Simulation summary

Crystal & Symmetry & System & Functional & Result \\
\hline
Nb$_2$LiSe & P4/nmm & - & r2SCAN+rVV10 & density 7.01 g/cm³; energy above competing phases 273 meV/atom; cohesive energy 4.97 eV/atom; states at Fermi level 0.57 per eV per atom \\
ScRh2Al & P4/mmm & - & r²SCAN & density 7.77 g/cm³; energy above competing phases 54 meV/atom; cohesive energy 5.73 eV/atom; states at Fermi level 0.27 per eV per atom \\
NiCdSb2 & P-3m1 & no spin & r²SCAN & density 7.81 g/cm³; cohesive energy 2.80 eV/atom; states at Fermi level 0.40 per eV per atom \\
PbGeF$_8$ & Cmmm & - & r²SCAN & density 5.51 g/cm³; energy above competing phases 8 meV/atom; cohesive energy 3.66 eV/atom \\